With LDA, we obtain for Ag4Sn (space group I4/m) a density of states within about 0.4 eV of the Fermi energy of 0.308 states/eV per atom.
Calculations on Fr8HfZrTe8 (space group Amm2, no. 38) with PET-MAD-S 1.6 (machine-learned potential) yield a vt (polycrystal) of 0.723 km s⁻¹ and a Debye characteristic temperature from elastic data of 64.61 K.
With HSE06, we obtain for carbon incorporated on the nitrogen sublattice (next to 6 Hf) in Hf2ZrTiN4 (space group P3m1, no. 156) (on 1 of 16 sublattice sites) a substitution energy E_sub of 1.81 eV.
Calculations on neutral nitrogen in an interstitial position in Ti2NbZn (space group I4/mmm, no. 139) (36 atoms/cell) with r2SCAN yield a density of states within about 0.4 eV of the Fermi energy of 0.896 states/eV per atom.
With r2SCAN, we obtain for SrCuInS3 (space group Cmcm, no. 63) a unit-cell edge length a of 3.885 Å, a lattice parameter b of 12.72 Å and a unit cell dimension c of 10.12 Å.
With HSE06, we obtain for BaSr2Te3 (space group C2/c, no. 15) a ρ of 4.861 g/cm3, an average nearest-neighbor distance of 3.363 Å, a unit-cell edge length a of 8.348 Å, a lattice parameter b of 14.47 Å, a unit cell dimension c of 8.342 Å and a lattice parameter β (conventional cell) of 109.4 °.
With PBEsol, we obtain for a neutral Sr vacancy in Sr2HgGe (space group Fm-3m) (32-atom cell, from the pure elements) (remark: doubtful) an energy of formation of 1.93 eV.
Calculations on a neutral C interstitial in TiNi2Al5 (space group I4/mmm) (32-atom cell, from the pure elements) with AM05 (remark: doubtful: it includes the strain energy of another functional's geometry) yield an energy of formation of 0.67 eV.
Calculations on La3Zn2Sn2 (space group Immm) with MACE-MPA-0 (machine-learned potential) yield a volume per atom of 28.8 Å³/atom.
With r2SCAN, we obtain for yttrium incorporated on the calcium sublattice in calcium hexafluorotitanate (space group C2/m, no. 12) (on 1 of 4 sublattice sites) a substitution energy E_sub of -0.62 eV.
Calculations on the neutral oxygen vacancy (site 3 of 4) in CaCuW2O8 (space group P-1, no. 2) (36 atoms/cell) with vdW-DF-C09 yield a net spin magnetization integrated over the cell of 1 Bohr magnetons and a maximum atom-resolved spin moment of 0.437 Bohr magnetons.
Calculations on CuIn4 (space group C2/m) with HSE06 yield a density of states within about 0.4 eV of the Fermi energy of 0.340 states/eV per atom.